Simulation summary

1. Pb3Mn3P2TeO14 (space group P321), Ge atom occupying a P lattice site, 1 in 4: DFT (r2SCAN) (remark: not the ground state) net spin moment of the cell 29 μB, largest spin moment on one atom 4.235 μB
2. Cs3RbAg2Bi2 (space group Pm): DFT (PBEsol) (remark: doubtful) mean electronic relative permittivity 7.877, long-wavelength refractive index (mean over directions) 2.807
3. Cs2Cu2Cd2SeS3 (space group Cm): DFT (LDA) volume 25.6 Å³/atom
4. Mn4RhCo3 (space group I4/mmm), neutral Co vacancy (site 1 of 2), 32-atom cell: r²SCAN+rVV10 density of states within about 0.4 eV of the Fermi level 0.728 states/eV per atom, spin polarisation near the Fermi level 56.57 %, net spin moment of the cell 66.35 μB, largest spin moment on one atom 3.447 μB
5. MgLaNi2Si2 (space group P-3m1), neutral Si vacancy, 24-atom cell, from the pure elements: SevenNet-0 (machine-learned potential) formation energy 1.85 eV
6. (010)-oriented ScAgSe2 surface (space group P212121), 9.8 Å film: r²SCAN+SOC calculated band gap 1.57 eV
7. NbPt3 (space group I4/mmm), neutral Nb vacancy, 36-atom cell: r²SCAN+SOC density of states within about 0.4 eV of the Fermi level 0.609 states/eV per atom
8. Nb3TeCl7 (space group P-3m1), sheet, 1 layer: rVV10 electron effective mass 2.32 m_e
9. YIr2 (space group P63/mmc): r²SCAN+SOC density of states within about 0.4 eV of the Fermi level 0.600 states/eV per atom
10. (001)-oriented Ti2MoC3 surface (space group Pnma), 13.7 Å film: HSEsol calculated band gap 0.00 eV
11. TiCoAl5 (space group P4/mmm), neutral Co on the Al site (11-fold site), 28-atom cell, from the pure elements: DFT (LDA) (remark: doubtful: it includes the strain energy of another functional's geometry) formation energy 0.67 eV
12. (110)-oriented Mn4CuAl5 surface (space group P4/mmm), 5.8 Å film: DFT (PBEsol) work function 4.66 eV